Relaxed structures from a DFT study of an O vacancy near the interface of Al2SiO5 on GaN(0001)

They can include metastable forms and reference structures, such as a clean host or a free molecule. Learned potentials proposed many of the starting structures, and made any amorphous part.

A periodic cell (Al30Ga75H4N75O75Si15, charge +2), relaxed in r2SCAN:
274
Lattice="11.4785 0 0 -0.4415 11.47 0 0.5053 -0.5656 23.5528" pbc="T T T"
N 3.596 0.934 0.034
N 1.009 10.145 0.032
N 0.473 1.671 0.057
N 2.694 3.978 0.083
N 8.071 5.559 0.066
N 10.291 7.846 0.054
N 7.25 8.609 0.065
N 9.394 10.877 0.086
Ga 8.475 0.727 0.52
Ga 5.391 1.505 0.497
Ga 7.57 3.742 0.549
Ga 4.506 4.523 0.583
Ga 1.417 5.316 0.62
Ga 9.873 6.015 0.613
Ga 6.701 6.835 0.644
Ga 3.628 7.544 0.56
Ga 0.596 8.338 0.645
Ga 5.858 9.835 0.581
Ga 2.82 10.571 0.604
Ga 2.248 2.203 0.69
Ga 10.695 3.012 0.652
Ga 8.954 9.087 0.733
Ga -0.318 11.386 0.72
N 8.476 0.699 2.494
N 5.402 1.459 2.481
N 7.599 3.755 2.517
N 3.614 7.577 2.546
N 5.85 9.893 2.54
N 2.294 2.207 2.616
N 10.692 2.995 2.596
N 4.511 4.513 2.555
N 1.425 5.314 2.575
N 9.826 6.055 2.569
N 6.724 6.824 2.595
N 0.564 8.348 2.585
N 8.953 9.113 2.649
N 2.759 10.634 2.564
N -0.341 11.391 2.64
Ga 6.718 0.201 3.176
Ga 3.647 0.942 3.197
Ga 0.53 1.714 3.25
Ga 8.913 2.482 3.175
Ga 5.835 3.242 3.163
Ga 2.746 4.015 3.188
Ga 11.143 4.784 3.214
Ga 8.05 5.54 3.183
Ga 4.945 6.304 3.177
Ga 1.879 7.078 3.237
Ga 10.279 7.83 3.235
Ga 7.162 8.61 3.214
Ga 4.081 9.358 3.183
Ga 1.006 10.128 3.241
Ga 9.356 10.91 3.234
N 6.721 0.197 5.143
N 8.924 2.478 5.136
N 5.835 3.248 5.129
N 8.052 5.55 5.142
N 4.943 6.317 5.141
N 3.631 0.952 5.164
N 0.534 1.715 5.201
N 2.735 4.013 5.153
N 11.14 4.783 5.166
N 1.864 7.087 5.189
N 10.269 7.852 5.188
N 7.156 8.619 5.171
N 4.07 9.377 5.151
N 0.988 10.141 5.197
N 9.361 10.909 5.185
Ga 11.569 -0.07 5.83
Ga 8.479 0.708 5.803
Ga 5.396 1.468 5.777
Ga 2.306 2.232 5.798
Ga 10.684 3.001 5.784
Ga 7.606 3.762 5.751
Ga 4.505 4.531 5.752
Ga 1.426 5.296 5.794
Ga 9.818 6.063 5.783
Ga 6.712 6.823 5.76
Ga 3.636 7.599 5.793
Ga 0.552 8.365 5.836
Ga 8.925 9.118 5.805
Ga 5.825 9.886 5.798
Ga 2.754 10.64 5.822
N 5.388 1.469 7.74
N 10.688 3.009 7.743
N 7.616 3.769 7.707
N 4.495 4.537 7.712
N 9.829 6.075 7.738
N 6.705 6.828 7.718
N 11.552 -0.071 7.805
N 8.483 0.708 7.769
N 2.292 2.231 7.779
N 1.424 5.309 7.754
N 3.63 7.614 7.753
N 0.562 8.389 7.804
N 8.924 9.115 7.771
N 5.808 9.886 7.769
N 2.741 10.645 7.806
Ga 5.839 3.275 8.296
Ga 8.05 5.567 8.304
Ga 4.936 6.32 8.344
Ga 6.714 0.194 8.373
Ga 3.629 0.959 8.387
Ga 0.506 1.723 8.381
Ga 8.929 2.501 8.37
Ga 2.741 4.032 8.365
Ga 11.139 4.79 8.363
Ga 1.882 7.09 8.391
Ga 10.273 7.856 8.389
Ga 7.145 8.609 8.368
Ga 9.338 10.887 8.435
Ga 4.055 9.368 8.456
Ga 0.978 10.174 8.473
N 5.852 3.287 10.228
N 8.059 5.598 10.249
N 6.703 0.2 10.337
N 8.935 2.521 10.344
N 11.146 4.794 10.332
N 4.914 6.309 10.298
N 1.899 7.087 10.349
N 10.321 7.854 10.349
N 7.122 8.602 10.319
N 3.628 0.972 10.384
N 0.473 1.722 10.354
N 2.727 4.032 10.352
N 9.284 10.87 10.432
N 4.03 9.355 10.484
N 0.967 10.23 10.505
Ga 5.423 1.521 10.83
Ga 2.243 2.249 10.849
Ga 6.687 6.814 10.84
Ga 7.6 3.837 10.851
Ga 4.523 4.503 10.912
Ga 1.42 5.329 10.946
Ga 9.812 6.082 10.883
Ga 8.437 0.753 10.975
Ga 10.682 3.037 10.975
Ga 0.598 8.374 10.988
Ga 8.895 9.033 11.028
Ga 5.841 9.885 11.009
Ga 11.452 -0.029 11.056
Ga 3.631 7.538 11.061
Ga 2.772 10.678 11.115
H 8.889 8.552 12.492
O 5.419 1.843 12.71
O 2.19 2.049 12.735
O 7.539 3.897 12.7
O 9.697 5.719 12.739
O 6.542 6.367 12.67
O 1.25 8.416 12.721
O 8.244 1.116 12.845
O 4.599 4.501 12.757
O 1.158 5.545 12.836
O 5.776 9.892 12.806
O 11 0.417 12.896
O 11.095 3.196 12.896
O 3.776 6.929 13.036
O 3.665 -0.275 13.053
Al 3.799 1.571 13.316
Al 7.033 2.344 13.396
Al 11.106 4.889 13.443
Si 5.09 5.889 13.411
Al 0.552 1.785 13.53
Al 8.062 5.518 13.575
Al 9.421 0.243 13.895
Al 2.289 6.322 14
O 8.12 10.107 13.997
Si 0.708 8.783 14.19
Si 6.441 9.993 14.246
O 10.616 8.862 14.31
O 1.519 10.137 14.638
O 8.164 7.081 14.655
Al 8.964 8.68 14.742
Si 2.884 10.987 14.665
O 8.594 4.504 14.928
O 5.613 5.892 14.92
O 3.455 1.179 15.008
O 6.461 -0.199 15.119
O 6.854 2.469 15.052
O 2.878 5.17 15.104
O 1.19 7.432 15.059
O 6.091 8.707 15.147
O 0.775 1.481 15.168
O 11.14 5.169 15.228
O 9.616 0.779 15.488
Al 6.624 7.139 15.59
Si 9.71 4.676 15.998
O 3.686 10.368 15.959
Al 0.124 6.602 16.441
O 8.746 9.145 16.381
Al 0.819 0.522 16.552
Si 6.569 2.453 16.581
Al 5.766 -0.328 16.713
O 0.056 10.323 16.691
O 10.087 3.275 16.77
Al 2.754 4.804 16.776
O 5.208 1.515 16.887
Al 3.393 2.094 16.867
O 1.797 3.187 16.942
O 9.683 6.028 16.932
Al 9.416 1.355 17.065
O 6.615 3.904 17.232
O 2.466 0.594 17.383
O 1.494 5.951 17.376
O 6.723 6.856 17.401
O 7.654 1.536 17.485
Al 11.689 3.094 17.645
O 3.989 3.729 17.611
O 3.91 6.729 17.594
O 11.231 7.866 17.601
Al 2.858 10.505 17.588
O 6.62 10.14 17.699
Si 8.215 9.669 17.77
O 11.245 1.308 17.883
Si 0.261 9.33 17.92
O 1.963 9.04 18.02
O 9.37 -0.331 18.23
Al 8.541 6.699 18.218
Al 2.343 7.224 18.333
O 4.364 10.847 18.329
Si 5.327 6.936 18.391
Al 5.499 4.041 18.55
O 8.424 8.392 18.769
O 11.294 4.065 19.026
O 5.187 8.327 19.179
O 11.271 10.119 19.229
Al 10.755 0.07 19.269
O 9.136 2.522 19.288
O 8.819 5.285 19.258
Al 5.62 10.057 19.251
Al 7.511 1.73 19.381
O 5.486 5.622 19.353
O 6.138 2.785 19.614
Si 9.763 4.038 19.583
O 7.166 0.055 19.983
O 2.085 6.973 19.979
O 10.669 0.883 20.895
O 5.402 10.002 21.097
O 10.142 3.76 21.207
O 1.747 -0.369 21.287
O 7.681 2.03 21.296
O 1.406 2.571 21.303
O 2.339 4.726 21.274
O 9.399 7.287 21.285
O 2.946 9.05 21.338
O 4.589 2.572 21.418
O 6.622 4.484 21.446
O 0.302 6.021 21.437
Si 2.419 6.36 21.436
O 4.063 6.683 21.432
O 6.362 7.501 21.377
O 8.081 9.829 21.353
Si 6.212 2.932 21.5
O 0.256 8.635 21.454
Si 6.8 10.78 21.512
Al 9.444 2.119 21.57
Al 0.464 4.228 21.579
Al 5.668 5.904 21.578
Al 4.617 8.45 21.58
Al 7.949 8.118 21.727
Al 0.831 0.989 21.754
Al 3.043 3.204 21.792
Si 10.886 7.31 21.848
Si 1.534 9.595 21.807
H 4.05 0.373 22.566
H 8.541 5.017 22.598
H 9.897 10.233 22.62
N 7.202 -0.335 23.264
N 2.327 6.534 23.339
N 9.469 1.937 23.444
N 6.317 2.7 23.402
N 11.686 4.178 23.504
N 5.473 5.732 23.545
N 4.633 8.745 23.513

A periodic cell (Al30Ga75H4N75O75Si15, charge +1, net moment 1 μB), relaxed in r2SCAN:
274
Lattice="11.4785 0 0 -0.4415 11.47 0 0.5053 -0.5656 23.5528" pbc="T T T"
N 3.592 0.912 0.031
N 7.238 8.586 0.045
N 0.999 10.122 0.045
N 0.468 1.655 0.067
N 2.69 3.958 0.087
N 8.075 5.538 0.065
N 10.282 7.832 0.054
N 9.388 10.857 0.084
Ga 8.468 0.704 0.517
Ga 5.391 1.482 0.489
Ga 3.631 7.519 0.54
Ga 7.568 3.726 0.556
Ga 4.509 4.5 0.572
Ga 1.412 5.292 0.629
Ga 9.872 5.999 0.612
Ga 6.691 6.809 0.622
Ga 5.85 9.812 0.568
Ga 2.82 10.543 0.597
Ga 2.247 2.182 0.69
Ga 10.697 2.994 0.667
Ga 0.583 8.32 0.658
Ga 8.94 9.065 0.724
Ga -0.324 11.367 0.725
N 8.483 0.675 2.492
N 5.407 1.435 2.474
N 7.606 3.734 2.518
N 4.517 4.489 2.547
N 3.62 7.552 2.537
N 5.854 9.869 2.532
N 2.3 2.183 2.616
N 10.701 2.974 2.607
N 1.43 5.291 2.583
N 9.834 6.033 2.57
N 6.728 6.801 2.582
N 0.568 8.325 2.595
N 8.956 9.089 2.643
N 2.765 10.607 2.561
N -0.335 11.368 2.644
Ga 6.724 0.175 3.17
Ga 3.653 0.914 3.194
Ga 8.92 2.458 3.175
Ga 5.84 3.22 3.158
Ga 2.756 3.991 3.189
Ga 11.15 4.764 3.224
Ga 8.056 5.521 3.18
Ga 4.951 6.281 3.171
Ga 1.89 7.056 3.24
Ga 10.284 7.809 3.241
Ga 7.166 8.585 3.209
Ga 4.087 9.33 3.182
Ga 1.013 10.104 3.247
Ga 9.363 10.884 3.236
Ga 0.539 1.689 3.257
N 6.737 0.17 5.134
N 8.94 2.455 5.131
N 5.849 3.226 5.119
N 8.07 5.527 5.138
N 4.957 6.293 5.136
N 3.642 0.921 5.157
N 0.55 1.685 5.205
N 2.751 3.988 5.152
N 11.157 4.76 5.173
N 1.881 7.063 5.193
N 10.287 7.829 5.194
N 7.173 8.595 5.167
N 4.084 9.346 5.153
N 1.003 10.113 5.202
N 9.383 10.881 5.186
Ga 7.62 3.738 5.748
Ga 11.59 -0.099 5.846
Ga 8.499 0.683 5.794
Ga 5.408 1.444 5.762
Ga 2.325 2.205 5.803
Ga 10.702 2.974 5.786
Ga 4.521 4.507 5.756
Ga 1.446 5.273 5.802
Ga 9.835 6.04 5.792
Ga 6.727 6.799 5.757
Ga 3.653 7.569 5.809
Ga 8.942 9.094 5.813
Ga 5.839 9.86 5.798
Ga 2.77 10.611 5.831
Ga 0.571 8.339 5.852
N 8.516 0.684 7.748
N 5.402 1.447 7.706
N 10.717 2.978 7.74
N 7.638 3.744 7.698
N 4.519 4.514 7.71
N 9.858 6.054 7.746
N 6.732 6.803 7.707
N 11.587 -0.106 7.823
N 2.321 2.204 7.774
N 1.454 5.287 7.76
N 3.654 7.574 7.774
N 0.592 8.36 7.824
N 8.953 9.09 7.778
N 5.83 9.862 7.766
N 2.762 10.607 7.813
Ga 6.737 0.193 8.343
Ga 5.855 3.242 8.298
Ga 8.072 5.543 8.303
Ga 3.659 0.926 8.39
Ga 0.54 1.696 8.39
Ga 8.954 2.474 8.364
Ga 2.771 4.005 8.382
Ga 11.17 4.758 8.361
Ga 4.978 6.284 8.363
Ga 1.904 7.059 8.422
Ga 10.303 7.835 8.411
Ga 7.169 8.58 8.369
Ga 9.362 10.868 8.445
Ga 4.08 9.333 8.47
Ga 1.011 10.138 8.516
N 5.879 3.241 10.215
N 8.094 5.57 10.237
N 6.732 0.216 10.273
N 8.972 2.494 10.33
N 11.182 4.757 10.317
N 4.992 6.273 10.318
N 7.158 8.579 10.309
N 3.658 0.923 10.355
N 0.515 1.688 10.358
N 2.747 4.002 10.356
N 1.924 7.05 10.409
N 10.366 7.835 10.38
N 9.315 10.859 10.437
N 4.064 9.297 10.496
N 1.01 10.179 10.578
Ga 7.618 3.801 10.812
Ga 5.426 1.484 10.875
Ga 2.301 2.2 10.857
Ga 9.853 6.046 10.855
Ga 6.749 6.793 10.908
Ga 5.879 9.892 10.924
Ga 8.448 0.735 10.979
Ga 10.715 3.003 10.968
Ga 4.576 4.476 11.022
Ga 1.442 5.274 10.983
Ga 3.694 7.452 11.047
Ga 8.919 9.025 11.037
Ga 11.487 -0.053 11.072
Ga 0.642 8.341 11.059
Ga 2.842 10.661 11.192
H 8.878 8.592 12.5
O 5.922 10.362 12.645
O 5.429 1.866 12.726
O 2.236 2.05 12.734
O 7.542 3.886 12.66
O 9.77 5.675 12.696
O 6.837 6.5 12.727
O 8.314 1.159 12.85
O 11.06 0.421 12.905
O 11.106 3.16 12.893
O 1.087 5.52 12.877
O 1.254 8.284 12.94
O 3.282 10.969 12.999
O 3.568 6.607 13.059
Al 7.056 2.342 13.391
Al 0.613 1.784 13.518
Al 3.862 2.249 13.511
Al 11.084 4.82 13.498
Al 8.167 5.461 13.465
Al 9.492 0.278 13.906
Al 1.921 6.732 13.882
O 4.085 3.877 14.003
O 8.131 10.194 13.992
Si 6.457 10.184 14.118
Si 4.144 5.459 14.213
O 10.526 9.166 14.198
Si 0.598 8.992 14.312
Al 6.502 7.2 14.368
Si 2.912 11.091 14.545
O 8.259 7.146 14.6
O 1.443 10.35 14.614
O 5.988 8.77 14.711
Al 8.934 8.768 14.773
O 3.473 1.255 14.935
O 8.647 4.519 14.868
O 5.473 5.939 14.925
O 6.903 2.498 15.052
O 6.495 -0.154 15.166
O 0.775 1.595 15.187
O 2.819 5.697 15.2
O 0.929 7.626 15.226
O 11.148 5.195 15.27
O 9.687 0.792 15.516
O 3.65 10.444 15.895
Si 9.696 4.725 16
O 8.765 9.261 16.395
Al 0.772 0.518 16.49
Si 6.556 2.463 16.57
Al 11.468 6.676 16.589
Al 5.736 -0.297 16.716
O 0.06 10.303 16.691
Al 3.364 2.171 16.785
O 10.055 3.311 16.758
O 5.176 1.553 16.861
O 1.816 3.358 16.853
Al 2.78 5.001 16.924
O 9.651 6.076 16.943
Al 9.398 1.4 17.078
O 2.43 0.668 17.318
O 6.615 3.894 17.256
O 1.415 6.043 17.441
O 7.617 1.509 17.465
Al 11.705 3.127 17.548
Al 2.813 10.568 17.51
O 3.995 3.782 17.583
O 3.824 6.596 17.696
O 6.679 6.741 17.745
O 6.57 10.102 17.715
O 11.25 1.34 17.841
O 11.174 7.917 17.795
Si 8.191 9.685 17.795
O 1.955 9.091 18.035
Si 0.247 9.381 17.985
Al 8.398 6.688 18.249
O 9.336 -0.294 18.264
O 4.317 10.855 18.297
Al 2.295 7.293 18.407
Si 5.271 6.866 18.509
Al 5.494 4.032 18.572
O 8.428 8.417 18.781
O 11.311 4.034 18.982
O 9.152 2.482 19.205
O 8.834 5.248 19.246
O 4.974 8.294 19.243
Al 5.537 10.013 19.236
Al 10.734 0.157 19.256
O 11.31 10.253 19.252
Al 7.518 1.704 19.366
Si 9.78 4.001 19.539
O 5.293 5.534 19.523
O 6.157 2.775 19.624
O 7.126 0.051 19.982
O 2.052 7 20.044
O 10.669 0.899 20.912
O 5.39 9.98 21.087
O 10.156 3.72 21.17
O 1.756 -0.373 21.325
O 7.715 2.024 21.28
O 1.416 2.558 21.308
O 2.325 4.72 21.282
O 9.387 7.272 21.285
O 6.353 7.463 21.328
O 8.066 9.813 21.347
O 4.605 2.613 21.417
O 2.936 9.057 21.356
Si 6.241 2.931 21.49
O 6.686 4.475 21.469
Al 5.645 5.855 21.498
O 0.277 5.999 21.451
Si 2.403 6.35 21.476
O 4.037 6.677 21.491
Al 4.601 8.425 21.541
O 0.237 8.632 21.456
Si 6.786 10.763 21.492
Al 9.456 2.109 21.605
Al 0.459 4.209 21.578
Al 7.929 8.098 21.701
Al 0.831 0.982 21.763
Al 3.046 3.203 21.795
Si 10.872 7.298 21.846
Si 1.521 9.584 21.822
H 4.039 0.345 22.563
H 8.534 4.989 22.596
H 9.896 10.213 22.617
N 7.196 -0.353 23.252
N 6.325 2.675 23.396
N 2.307 6.511 23.361
N 9.47 1.92 23.466
N 11.681 4.156 23.506
N 5.468 5.701 23.522
N 4.631 8.723 23.499

A periodic cell (Al30Ga75H4N75O75Si15, charge +1, net moment 1 μB), relaxed in r2SCAN:
274
Lattice="11.4785 0 0 -0.4415 11.47 0 0.5053 -0.5656 23.5528" pbc="T T T"
N 3.587 0.91 0.026
N 10.278 7.826 0.046
N 7.232 8.581 0.04
N 0.993 10.119 0.039
N 0.465 1.653 0.066
N 2.687 3.955 0.08
N 8.068 5.533 0.06
N 9.382 10.853 0.079
Ga 8.461 0.696 0.521
Ga 5.386 1.48 0.484
Ga 3.622 7.513 0.54
Ga 7.563 3.724 0.56
Ga 4.505 4.497 0.567
Ga 1.406 5.291 0.621
Ga 9.865 5.994 0.609
Ga 6.684 6.805 0.623
Ga 5.845 9.808 0.569
Ga 2.813 10.543 0.6
Ga 2.244 2.181 0.69
Ga 10.696 2.993 0.669
Ga 0.58 8.314 0.653
Ga 8.934 9.06 0.721
Ga -0.33 11.364 0.723
N 8.473 0.674 2.492
N 5.401 1.437 2.469
N 7.596 3.734 2.52
N 4.511 4.489 2.543
N 3.613 7.55 2.535
N 5.847 9.868 2.53
N 2.293 2.184 2.615
N 10.693 2.975 2.606
N 1.422 5.29 2.576
N 9.825 6.031 2.566
N 6.719 6.799 2.581
N 0.561 8.323 2.589
N 8.947 9.087 2.638
N 2.758 10.607 2.56
N -0.344 11.367 2.64
Ga 6.714 0.176 3.172
Ga 3.648 0.916 3.195
Ga 8.91 2.458 3.177
Ga 5.831 3.219 3.163
Ga 2.748 3.993 3.189
Ga 11.142 4.765 3.224
Ga 8.046 5.521 3.185
Ga 4.943 6.279 3.174
Ga 1.882 7.055 3.24
Ga 10.275 7.808 3.238
Ga 7.157 8.584 3.211
Ga 4.079 9.329 3.183
Ga 1.005 10.104 3.243
Ga 9.354 10.883 3.235
Ga 0.531 1.689 3.256
N 6.725 0.174 5.137
N 8.927 2.458 5.135
N 5.837 3.229 5.127
N 8.056 5.528 5.146
N 4.947 6.293 5.142
N 3.635 0.927 5.159
N 0.54 1.689 5.204
N 2.743 3.992 5.155
N 11.147 4.763 5.174
N 1.874 7.065 5.195
N 10.275 7.83 5.191
N 7.162 8.594 5.169
N 4.075 9.346 5.154
N 0.993 10.116 5.197
N 9.371 10.883 5.183
Ga 11.578 -0.097 5.842
Ga 8.488 0.684 5.796
Ga 5.399 1.448 5.772
Ga 2.313 2.209 5.803
Ga 10.69 2.976 5.785
Ga 7.607 3.739 5.759
Ga 4.511 4.51 5.765
Ga 1.436 5.276 5.803
Ga 9.823 6.044 5.792
Ga 6.713 6.801 5.768
Ga 3.646 7.571 5.815
Ga 0.56 8.342 5.846
Ga 8.931 9.096 5.813
Ga 5.831 9.863 5.8
Ga 2.759 10.614 5.827
N 5.395 1.458 7.727
N 10.699 2.982 7.742
N 7.617 3.746 7.72
N 4.506 4.52 7.734
N 9.84 6.059 7.748
N 6.711 6.806 7.728
N 11.571 -0.101 7.821
N 8.504 0.686 7.755
N 2.304 2.213 7.781
N 1.441 5.292 7.768
N 3.65 7.578 7.79
N 0.578 8.367 7.818
N 8.938 9.094 7.78
N 5.822 9.868 7.769
N 2.75 10.617 7.808
Ga 5.839 3.249 8.32
Ga 8.058 5.549 8.311
Ga 6.73 0.192 8.352
Ga 3.644 0.933 8.387
Ga 0.52 1.698 8.387
Ga 8.941 2.474 8.368
Ga 2.752 4.009 8.379
Ga 11.152 4.763 8.355
Ga 4.963 6.288 8.391
Ga 1.89 7.072 8.418
Ga 10.29 7.842 8.407
Ga 7.158 8.586 8.376
Ga 9.351 10.869 8.449
Ga 4.069 9.35 8.467
Ga 0.999 10.146 8.51
N 8.078 5.575 10.25
N 6.731 0.216 10.291
N 8.952 2.497 10.342
N 5.843 3.263 10.274
N 11.167 4.761 10.315
N 7.144 8.578 10.322
N 3.644 0.945 10.355
N 0.491 1.694 10.363
N 2.74 4.013 10.389
N 4.963 6.254 10.4
N 1.911 7.069 10.403
N 10.352 7.841 10.377
N 9.304 10.86 10.448
N 4.057 9.327 10.496
N 1 10.195 10.576
Ga 2.268 2.198 10.85
Ga 7.615 3.809 10.826
Ga 5.419 1.466 10.875
Ga 9.841 6.056 10.852
Ga 6.745 6.802 10.933
Ga 5.87 9.894 10.942
Ga 8.447 0.735 10.995
Ga 10.697 3.011 10.971
Ga 4.522 4.467 10.958
Ga 1.416 5.299 10.961
Ga 0.624 8.361 11.049
Ga 8.912 9.026 11.046
Ga 11.474 -0.053 11.082
Ga 3.669 7.507 11.057
Ga 2.824 10.683 11.188
H 8.882 8.582 12.511
O 5.451 1.858 12.723
O 2.221 2.111 12.74
O 7.539 3.887 12.674
O 9.766 5.684 12.696
O 5.908 10.3 12.682
O 6.832 6.493 12.752
O 11.056 0.426 12.925
O 8.317 1.151 12.879
O 11.096 3.172 12.902
O 1.087 5.545 12.857
O 1.25 8.316 12.93
O 3.286 11.105 12.982
O 4.186 4.13 13.132
O 3.565 6.759 13.06
Al 3.878 2.323 13.413
Al 7.069 2.334 13.398
Al 0.601 1.798 13.523
Al 11.089 4.835 13.484
Al 8.176 5.452 13.477
Al 1.91 6.763 13.842
Al 9.498 0.274 13.935
Si 4.162 5.511 14.032
O 8.148 10.179 14.007
Si 6.473 10.16 14.147
O 10.556 9.143 14.241
Si 0.637 9.027 14.317
Al 6.513 7.177 14.408
Si 3.364 -0.271 14.528
O 8.27 7.125 14.623
O 1.471 10.404 14.587
O 6.017 8.75 14.776
Al 8.953 8.752 14.786
O 3.519 1.405 14.915
O 8.668 4.496 14.873
O 5.46 5.866 14.863
O 6.769 2.558 15.035
O 2.866 5.472 15.063
O 6.539 -0.15 15.177
O 0.798 1.597 15.187
O 1.017 7.645 15.221
O 11.165 5.223 15.25
O 9.697 0.806 15.542
O 3.667 10.531 15.857
Si 9.725 4.727 15.996
O 8.794 9.256 16.405
Al 0.777 0.517 16.487
Si 6.558 2.464 16.578
Al 11.501 6.674 16.561
Al 5.776 -0.278 16.728
O 10.105 3.32 16.748
O 0.095 10.293 16.668
Al 3.385 2.165 16.799
O 5.19 1.545 16.897
O 1.85 3.347 16.874
Al 2.83 4.984 16.872
O 9.678 6.076 16.938
Al 9.418 1.418 17.114
O 2.446 0.666 17.298
O 6.671 3.888 17.275
O 7.619 1.485 17.438
O 1.467 6.036 17.368
O 4.049 3.783 17.53
Al 2.836 10.57 17.477
Al 0.259 3.124 17.562
O 3.856 6.582 17.624
O 6.705 6.73 17.701
O 6.596 10.1 17.721
O 11.277 1.335 17.85
O 11.216 7.906 17.774
Si 8.213 9.678 17.804
O 1.991 9.084 17.997
Si 0.283 9.372 17.964
Al 8.418 6.678 18.236
O 9.355 -0.301 18.281
O 4.334 10.836 18.278
Al 2.332 7.281 18.364
Si 5.294 6.857 18.464
Al 5.524 4.032 18.566
O 8.445 8.402 18.781
O 11.329 4.034 18.987
O 9.162 2.471 19.131
O 8.843 5.233 19.229
O 4.983 8.279 19.187
Al 5.544 9.991 19.224
O 11.344 10.243 19.229
Al 10.759 0.142 19.262
Al 7.527 1.696 19.36
Si 9.786 3.985 19.519
O 5.303 5.538 19.491
O 6.161 2.762 19.614
O 7.121 0.05 19.985
O 2.064 6.974 19.995
O 10.673 0.893 20.911
O 10.153 3.698 21.149
O 5.386 9.96 21.069
O 1.755 -0.379 21.319
O 7.737 2.043 21.256
O 1.419 2.551 21.299
O 2.322 4.714 21.268
O 9.383 7.258 21.28
O 6.344 7.463 21.32
O 2.925 9.036 21.344
O 8.061 9.801 21.336
O 4.606 2.618 21.404
O 6.678 4.478 21.449
O 0.288 6.002 21.435
Si 2.393 6.348 21.449
O 0.232 8.628 21.444
Si 6.244 2.931 21.481
Al 5.638 5.857 21.496
O 4.03 6.672 21.472
Si 6.78 10.749 21.485
Al 9.465 2.098 21.628
Al 0.46 4.204 21.563
Al 4.591 8.419 21.559
Al 7.925 8.087 21.698
Al 0.837 0.978 21.765
Al 3.047 3.201 21.79
Si 10.869 7.293 21.84
Si 1.516 9.578 21.817
H 4.033 0.342 22.559
H 8.526 4.985 22.591
H 9.888 10.211 22.613
N 7.189 -0.358 23.241
N 2.303 6.509 23.347
N 6.326 2.671 23.381
N 9.466 1.915 23.476
N 11.674 4.152 23.492
N 5.463 5.7 23.513
N 4.623 8.72 23.499
